First-principles data

Formula & Space group & System & Functional & Remark & Result \\
\hline
RbKO2 & Aem2 & 1 + 1 superlattice & DFT (r2SCAN) & doubtful & harmonic average of the effective mass of holes over crystal directions 6.793 m_e \\
CdHgC2N4 & R-3m, No. 166 & 1 + 1 superlattice & DFT (r2SCAN) & doubtful & harmonic average of the effective mass of holes over crystal directions 0.795 m_e \\
LaCl2I & P2_1/m, No. 11 & - & DFT (r2SCAN) & doubtful & harmonic average of the effective mass of holes over crystal directions 1.534 m_e \\
Ba2CuAs (barium copper arsenide) & Fm-3m, No. 225 & - & mTASK & - & harmonic average of the effective mass of holes over crystal directions 0.311 m_e \\
ordered Mg0.5Cd0.5At2 & I-4, No. 82 & 1 + 1 superlattice & hybrid DFT (HSE06) & - & harmonic average of the effective mass of holes over crystal directions 0.742 m_e \\
RbLaS2 (rubidium lanthanum sulfide) & R-3m, No. 166 & - & hybrid DFT (HSE06) & - & harmonic average of the effective mass of holes over crystal directions 0.731 m_e \\
CsRbKCu3AsP & R3m & 2 + 2 superlattice & DFT (r2SCAN) & - & harmonic average of the effective mass of holes over crystal directions 1.433 m_e \\
BaCaMg4Sb4 (barium calcium magnesium antimonide) & Cmme, No. 67 & 2 + 2 superlattice & DFT (r2SCAN) & doubtful & harmonic average of the effective mass of holes over crystal directions 0.343 m_e \\
YInO3 (yttrium indium oxide) & P6_3/mmc, No. 194 & - & TASK & - & harmonic average of the effective mass of holes over crystal directions 1.999 m_e \\
Zn2TaN3 (zinc tantalum nitride) & Cmc2_1, No. 36 & - & DFT (r2SCAN) & - & harmonic average of the effective mass of holes over crystal directions 1.446 m_e \\
CsAuSe2 & P4/mbm & - & MS1 & doubtful & harmonic average of the effective mass of holes over crystal directions 1.226 m_e \\
Al2Si2SbP & Pc & 2 + 2 superlattice & hybrid DFT (HSE06) & - & harmonic average of the effective mass of holes over crystal directions 0.314 m_e \\
In2AlGaSe6 (indium aluminum gallium selenide) & R3m, No. 160 & 1 + 1 superlattice & r²SCAN+D3(BJ) & - & harmonic average of the effective mass of holes over crystal directions 0.733 m_e \\
CdGeN2 & I-42d, No. 122 & - & DFT (r2SCAN) & doubtful & harmonic average of the effective mass of holes over crystal directions 0.332 m_e \\
ordered Mg0.5Zn0.5S & P3m1, No. 156 & 3 + 3 superlattice & DFT-PBEsol & - & harmonic average of the effective mass of holes over crystal directions 0.578 m_e; isotropic shear modulus μ (Hill approximation) 23.28 GPa; isotropic Young's modulus in the Voigt–Reuss–Hill (VRH) scheme 62.60 GPa; Hill-averaged Poisson ratio 0.344; longitudinal sound speed in the polycrystalline material 5.655 km s⁻¹; transverse acoustic velocity vT in polycrystalline form 2.757 km s⁻¹ \\
HfO2 & Pmn21 & - & HLE17 & doubtful & harmonic average of the effective mass of holes over crystal directions 2.998 m_e \\
B2AsP & P-4m2, No. 115 & 2 + 2 superlattice & DFT (LDA) & - & harmonic average of the effective mass of holes over crystal directions 0.257 m_e; median of the optical transition energies 5.806 eV \\
β-cristobalite SiO2 & I-42d, No. 122 & - & DFT (r2SCAN) & doubtful: two programs disagree under PBEsol & harmonic average of the effective mass of holes over crystal directions 3.235 m_e \\
Sc2SeSF2 & P2_1/m, No. 11 & 2 + 2 superlattice & DFT (r2SCAN) & - & harmonic average of the effective mass of holes over crystal directions 0.498 m_e \\
SrLi2O2 (strontium lithium oxide) & I4_1/amd, No. 141 & - & optB88-vdW & doubtful & harmonic average of the effective mass of holes over crystal directions 1.746 m_e \\
TiBrClI2 & Cmmm & 1 + 1 superlattice & r²SCAN+D3(BJ) & - & harmonic average of the effective mass of holes over crystal directions 0.958 m_e \\
4H-SnSe2 & - & - & HSE06+D3 & - & harmonic average of the effective mass of holes over crystal directions 0.445 m_e \\
Rh-Pt-Ti-Al compound Rh2PtTi2Al2 & R3m, No. 160 & 1 + 1 superlattice & r²SCAN-L & - & harmonic average of the effective mass of holes over crystal directions 1.131 m_e \\
In2NbVO8 (indium niobium vanadium oxide) & Amm2, No. 38 & 1 + 1 superlattice & MVS & - & harmonic average of the effective mass of holes over crystal directions 1.689 m_e \\
post-perovskite CaSnO3 & - & - & DFT (r2SCAN) & doubtful & harmonic average of the effective mass of holes over crystal directions 1.368 m_e \\
Re2AlGaSi2 (rhenium aluminum gallium silicide) & P4mm, No. 99 & 1 + 1 superlattice & BLYP & doubtful & harmonic average of the effective mass of holes over crystal directions 0.289 m_e \\
MgZnSn2Sb4 (magnesium zinc tin antimonide) & P222_1, No. 17 & 2 + 2 superlattice & DFT (r2SCAN) & - & harmonic average of the effective mass of holes over crystal directions 0.086 m_e \\
RbKCu2C4 (rubidium potassium copper carbide) & P-4m2, No. 115 & 1 + 1 superlattice & DFT-PBEsol & doubtful & harmonic average of the effective mass of holes over crystal directions 1.106 m_e \\
CsRbBr2Cl4 & R-3m & 1 + 1 superlattice & DFT (r2SCAN) & doubtful & harmonic average of the effective mass of holes over crystal directions 2.172 m_e \\
In3GaTeSeS2 & Pm, No. 6 & 1 + 1 superlattice & PBEsol+D3(BJ) & - & harmonic average of the effective mass of holes over crystal directions 0.425 m_e \\
CuAgP2N4 & I-4, No. 82 & 1 + 1 superlattice & DFT (r2SCAN) & doubtful & harmonic average of the effective mass of holes over crystal directions 3.905 m_e \\
Sr4SeSTe2 & Pmm2, No. 25 & - & DFT (LDA) & - & harmonic average of the effective mass of holes over crystal directions 0.385 m_e \\